First-principles data

[HSE06 hybrid DFT] orthorhombic Ta3O7F in Cmmm: computed band-gap energy = 3.78 eV
[HSE06 hybrid DFT] trigonal BaMg2Sb2 in P-3m1: computed band-gap energy = 1.37 eV
[HSE06 hybrid DFT] cerussite (PbCO3) in Pnma: computed band-gap energy = 4.90 eV; vs experiment: band gap 4.4 eV
[r2SCAN meta-GGA] tetragonal CuAl5 in P4/mmm: computed band-gap energy = 0.00 eV
[GGA-PBEsol] V2SnC MAX phase in P63/mmc: computed band-gap energy = 0.00 eV
[r2SCAN+rVV10] orthorhombic AgHgTeCl in Pbam: computed band-gap energy = 0.99 eV
[HSE06+D3] orthorhombic Ta3N5 in Cmcm: computed band-gap energy = 2.26 eV
[r2SCAN meta-GGA] tetragonal CaPd4Te2 in P42/mnm: computed band-gap energy = 0.00 eV
[r2SCAN meta-GGA] CaZr4O9 in C2/m: computed band-gap energy = 2.38 eV
[HSE06 hybrid DFT] calcite LuBO3 in R-3c: computed band-gap energy = 7.00 eV
[HSE06 hybrid DFT] orthorhombic Pb2Ga2S5 in Pna21: computed band-gap energy = 2.69 eV
[HSE06 hybrid DFT] trigonal Ca3Al3TaSi2O14 in P321: computed band-gap energy = 6.46 eV
[HSE06 hybrid DFT] ZnAl2Se2S2 in C2: computed band-gap energy = 3.54 eV
[r2SCAN meta-GGA] tetragonal ThMg4Rh2 in P42/mnm: computed band-gap energy = 0.00 eV
[an optimally tuned hybrid with spin-orbit coupling] tetragonal ordered Zr0.75Ti0.25O2 in I-42m: computed band-gap energy = 5.55 eV
[DD-r2SCANH with spin-orbit coupling] tetragonal Ga2SiS in I-42d: computed band-gap energy = 2.16 eV
[r2SCANh] Ca2Nb2O7 in P21: computed band-gap energy = 4.46 eV; vs experiment: Ca2Nb2O7 (phase not stated): band gap 4.3 eV (powder)
[HSE06 hybrid DFT] trigonal BaVTeO6 in P-31c: computed band-gap energy = 3.17 eV
[GW (G0W0 from r2SCAN)] hexagonal MoTe2 in P63/mmc, start: r²SCAN: computed band-gap energy = 0.80 eV; vs experiment: band gap 1.0 eV (2H, indirect, bulk)
[HSE06 hybrid DFT] rhombohedral LaAlO3 in R-3c: computed band-gap energy = 5.48 eV; vs experiment: band gap 5.6 eV (perovskite)
[HSE06 hybrid DFT] cubic LiIn5O8 in F-43m: computed band-gap energy = 2.49 eV
[HSE06 hybrid DFT] LiTa3O8 in C2/c: computed band-gap energy = 5.01 eV
[r2SCAN meta-GGA] tetragonal EuCuTeF in P4/nmm: computed band-gap energy = 0.88 eV
[HSE06 hybrid DFT] cubic ordered HgTe0.25Se0.75 in P-43m: computed band-gap energy = 0.00 eV